[r2SCAN] bcc iron (space group Im-3m, No. 229), ε_biax = +1.5% in the (001) plane: total magnetic moment per atom = 2.6 μ_B/atom; vs experiment: unstrained Fe (Im-3m): saturation moment per atom = 2.22 μB (bulk)
[PET-OMat-S (machine-learned potential)] Ti-W-Co compound TiWCo6 (space group P4/mmm, No. 123), ε_biax = +0.75% in the (001) plane: strain-induced change in total energy = 1.193 meV per atom, ⟨σ_∥⟩ (tension positive) = 2.196 GPa